DFT results

1. bis(N,N'-diisopropylacetamidinato)iron adsorbed on α-cristobalite SiO2(101) with 4.9 single silanols per nm², coverage 0.61 per nm², intact: r2SCAN+rVV10 slab deformation energy 0.33 eV, adsorbate contribution to the deformation energy 0.36 eV, interaction energy of the strained adsorbate and surface in the distortion/interaction analysis -1.92 eV, nonlocal vdW term of the adsorption energy -0.77 eV
2. amorphous Al$_2$O$_3$ bearing 7.2 OH per nm², with adsorbed C$_2$H$_6$, coverage 0.90 per nm², intact: r2SCAN+rVV10 (remark: one small patch, and a learned potential made the glass; the surface is metastable, as it has a lower form) slab deformation energy 0.00 eV, adsorbate contribution to the deformation energy 0.00 eV, interaction energy of the strained adsorbate and surface in the distortion/interaction analysis -0.33 eV, nonlocal vdW term of the adsorption energy -0.20 eV
3. AlCl3 on the 2×1 reconstructed Si(100) surface terminated by one Cl per dimer atom, molecular adsorbate, areal density 0.85 nm⁻²: r2SCAN+rVV10 slab deformation energy 0.07 eV, adsorbate contribution to the deformation energy 0.14 eV, interaction energy of the strained adsorbate and surface in the distortion/interaction analysis -0.69 eV, nonlocal vdW term of the adsorption energy -0.26 eV, adsorption-induced change in zero-point energy 0.02 eV, highest normal-mode wavenumber of the adsorbate in the harmonic approximation 590 cm-1
4. hexafluorobutadiene adsorbed on hydroxylated wurtzite ZnO(10-10), with 3.0 terminal OH, 3.0 bridging OH and 3.0 H2O per nm², coverage 0.75 per nm², intact: r2SCAN+rVV10 (remark: at best metastable, as a reacted form is lower in r2SCAN+rVV10) slab deformation energy 0.02 eV, adsorbate contribution to the deformation energy 0.01 eV, interaction energy of the strained adsorbate and surface in the distortion/interaction analysis -0.58 eV, nonlocal vdW term of the adsorption energy -0.33 eV
5. clean monoclinic HfO$_2$($\bar{1}$11) substrate after HBr adsorption, coverage 0.76 per nm², intact: r2SCAN+rVV10 (remark: at best metastable, as a reacted form is lower in r2SCAN+rVV10) slab deformation energy 0.04 eV, adsorbate contribution to the deformation energy 0.00 eV, interaction energy of the strained adsorbate and surface in the distortion/interaction analysis -0.54 eV, nonlocal vdW term of the adsorption energy -0.17 eV, adsorption-induced change in zero-point energy 0.04 eV, highest normal-mode wavenumber of the adsorbate in the harmonic approximation 2593 cm-1
6. HBr on hydroxylated bixbyite Y$_2$O$_3$(111) with 3.1 bridging OH per nm², coverage 0.52 per nm², intact: r2SCAN+rVV10 (remark: at best metastable, as a reacted form is lower in r2SCAN+rVV10) slab deformation energy 0.01 eV, adsorbate contribution to the deformation energy 0.00 eV, interaction energy of the strained adsorbate and surface in the distortion/interaction analysis -0.43 eV, nonlocal vdW term of the adsorption energy -0.17 eV, adsorption-induced change in zero-point energy 0.03 eV, highest normal-mode wavenumber of the adsorbate in the harmonic approximation 2557 cm-1
7. HNEt2 adsorbed on hydroxylated anatase TiO2(001), with 4.7 terminal OH per nm², coverage 0.78 per nm², intact: r2SCAN+rVV10 (remark: the real surface's reconstruction is left out; at best metastable, as a reacted form is lower in r2SCAN+rVV10) slab deformation energy 0.58 eV, adsorbate contribution to the deformation energy 0.16 eV, interaction energy of the strained adsorbate and surface in the distortion/interaction analysis -1.91 eV, nonlocal vdW term of the adsorption energy -0.45 eV
8. H$_2$O on W(110) precovered with 0.5 ML O in threefold hollow sites, (2×1) cell, coverage 0.88 per nm², intact: r2SCAN+rVV10 slab deformation energy 0.16 eV, adsorbate contribution to the deformation energy 0.02 eV, interaction energy of the strained adsorbate and surface in the distortion/interaction analysis -0.92 eV, nonlocal vdW term of the adsorption energy -0.16 eV, adsorption-induced change in zero-point energy 0.09 eV, highest normal-mode wavenumber of the adsorbate in the harmonic approximation 3775 cm-1
9. AlEt3 adsorbed on bare amorphous InGaZnO4, coverage 0.86 per nm², intact: r2SCAN+rVV10 (remark: one small patch, and a learned potential made the glass; at best metastable, as a reacted form is lower in r2SCAN+rVV10) slab deformation energy 0.99 eV, adsorbate contribution to the deformation energy 1.51 eV, interaction energy of the strained adsorbate and surface in the distortion/interaction analysis -5.27 eV, nonlocal vdW term of the adsorption energy -0.70 eV
10. MoO2Cl2 adsorbed on Mo(110), with half a layer of O in threefold hollows (2×1), coverage 0.89 per nm², intact: r2SCAN+rVV10 (remark: partly dissociated, with a bond stretched by over 18%) slab deformation energy 0.49 eV, adsorbate contribution to the deformation energy 3.80 eV, interaction energy of the strained adsorbate and surface in the distortion/interaction analysis -6.83 eV, nonlocal vdW term of the adsorption energy -0.64 eV, adsorption-induced change in zero-point energy 0.01 eV, highest normal-mode wavenumber of the adsorbate in the harmonic approximation 691 cm-1
11. COS on clean NiAl(110), coverage 1.08 per nm², intact: r2SCAN+rVV10 (remark: at best metastable, as a reacted form is lower in r2SCAN+rVV10) slab deformation energy 0.36 eV, adsorbate contribution to the deformation energy 3.54 eV, interaction energy of the strained adsorbate and surface in the distortion/interaction analysis -5.10 eV, nonlocal vdW term of the adsorption energy -0.30 eV, adsorption-induced change in zero-point energy 0.00 eV, highest normal-mode wavenumber of the adsorbate in the harmonic approximation 1229 cm-1
12. AlMe3 adsorbed on a free monolayer of WSe2, coverage 0.66 per nm², intact: r2SCAN+rVV10 slab deformation energy 0.00 eV, adsorbate contribution to the deformation energy 0.08 eV, interaction energy of the strained adsorbate and surface in the distortion/interaction analysis -0.62 eV, nonlocal vdW term of the adsorption energy -0.34 eV
13. HNMe2 adsorbed on bare CoSi2(111), ending in a Si-Co-Si trilayer, coverage 0.91 per nm², intact: r2SCAN+rVV10 slab deformation energy 0.06 eV, adsorbate contribution to the deformation energy 0.07 eV, interaction energy of the strained adsorbate and surface in the distortion/interaction analysis -1.66 eV, nonlocal vdW term of the adsorption energy -0.32 eV
14. Ti(NMe2)4 adsorbed on bare RuAl(110), coverage 1.00 per nm², intact: r2SCAN+rVV10 slab deformation energy 0.47 eV, adsorbate contribution to the deformation energy 1.60 eV, interaction energy of the strained adsorbate and surface in the distortion/interaction analysis -4.92 eV, nonlocal vdW term of the adsorption energy -1.18 eV
15. BCl$_3$ on an amorphous Si$_2$N$_2$O substrate functionalized with NH$_2$ (1.7/nm²), OH (3.4/nm²) and NH (3.4/nm²), coverage 0.85 per nm², intact: r2SCAN+rVV10 (remark: one small patch, and a learned potential made the glass; the surface is metastable, as it has a lower form; a bond of the surface opens) slab deformation energy 2.25 eV, adsorbate contribution to the deformation energy 2.09 eV, interaction energy of the strained adsorbate and surface in the distortion/interaction analysis -5.84 eV, nonlocal vdW term of the adsorption energy -0.33 eV, adsorption-induced change in zero-point energy 0.03 eV, highest normal-mode wavenumber of the adsorbate in the harmonic approximation 1128 cm-1
16. HF adsorbed on the bare (110) facet of Cu, coverage 0.93 per nm², intact: r2SCAN+rVV10 slab deformation energy 0.01 eV, adsorbate contribution to the deformation energy 0.02 eV, interaction energy of the strained adsorbate and surface in the distortion/interaction analysis -0.39 eV, nonlocal vdW term of the adsorption energy -0.09 eV, adsorption-induced change in zero-point energy 0.03 eV, highest normal-mode wavenumber of the adsorbate in the harmonic approximation 3484 cm-1
17. Pt(MeCp)Me3 adsorbed on bare Ir(111), coverage 0.98 per nm², intact: r2SCAN+rVV10 slab deformation energy 0.16 eV, adsorbate contribution to the deformation energy 2.57 eV, interaction energy of the strained adsorbate and surface in the distortion/interaction analysis -4.15 eV, nonlocal vdW term of the adsorption energy -0.87 eV
18. TiCl$_4$ adsorbed on GaN(0001) with 3/4 ML Cl (three Cl per four top Ga atoms), coverage 0.95 per nm², intact: r2SCAN+rVV10 (remark: the slab has an unscreened polarization field) slab deformation energy 0.00 eV, adsorbate contribution to the deformation energy 0.00 eV, interaction energy of the strained adsorbate and surface in the distortion/interaction analysis -0.37 eV, nonlocal vdW term of the adsorption energy -0.29 eV, adsorption-induced change in zero-point energy 0.01 eV, highest normal-mode wavenumber of the adsorbate in the harmonic approximation 506 cm-1
19. Cl2 adsorbed on a free monolayer of MoS2, with one top S in 16 missing, coverage 0.72 per nm², intact: r2SCAN+rVV10 (remark: at best metastable, as a reacted form is lower in r2SCAN+rVV10) slab deformation energy 0.00 eV, adsorbate contribution to the deformation energy 0.02 eV, interaction energy of the strained adsorbate and surface in the distortion/interaction analysis -0.28 eV, nonlocal vdW term of the adsorption energy -0.13 eV, adsorption-induced change in zero-point energy 0.01 eV, highest normal-mode wavenumber of the adsorbate in the harmonic approximation 456 cm-1
20. trimethyl(pyrrolidino)silane adsorbed on TiN(111), with a full layer of O in the places of the next N, and H on one O in three, coverage 1.08 per nm², intact: r2SCAN+rVV10 (remark: an idealized termination; at best metastable, as a reacted form is lower in r2SCAN+rVV10) slab deformation energy 0.01 eV, adsorbate contribution to the deformation energy 0.01 eV, interaction energy of the strained adsorbate and surface in the distortion/interaction analysis -0.76 eV, nonlocal vdW term of the adsorption energy -0.49 eV
21. GaMe3 adsorbed on β-Si3N4(0001) with 6.0 F and 6.0 NH per nm², coverage 0.67 per nm², intact: r2SCAN+rVV10 slab deformation energy 0.02 eV, adsorbate contribution to the deformation energy 0.02 eV, interaction energy of the strained adsorbate and surface in the distortion/interaction analysis -0.60 eV, nonlocal vdW term of the adsorption energy -0.29 eV
22. Ru(EtCp)2 adsorbed on Ge(100)-(2×1), with one H on each dimer atom, coverage 0.78 per nm², intact: r2SCAN+rVV10 slab deformation energy 0.01 eV, adsorbate contribution to the deformation energy 0.05 eV, interaction energy of the strained adsorbate and surface in the distortion/interaction analysis -0.67 eV, nonlocal vdW term of the adsorption energy -0.55 eV
23. dicobalt hexacarbonyl tert-butylacetylene adsorbed on bare Ru(0001), coverage 0.63 per nm², intact: r2SCAN+rVV10 (remark: partly dissociated, with a bond stretched by over 18%) slab deformation energy 0.98 eV, adsorbate contribution to the deformation energy 7.86 eV, interaction energy of the strained adsorbate and surface in the distortion/interaction analysis -16.12 eV, nonlocal vdW term of the adsorption energy -1.66 eV
24. AlMe2Cl adsorbed on amorphous Ta2O5 with 4.7 OH per nm², coverage 0.79 per nm², intact: r2SCAN+rVV10 (remark: one small patch, and a learned potential made the glass; the surface is metastable, as it has a lower form) slab deformation energy 1.08 eV, adsorbate contribution to the deformation energy 0.77 eV, interaction energy of the strained adsorbate and surface in the distortion/interaction analysis -3.98 eV, nonlocal vdW term of the adsorption energy -0.41 eV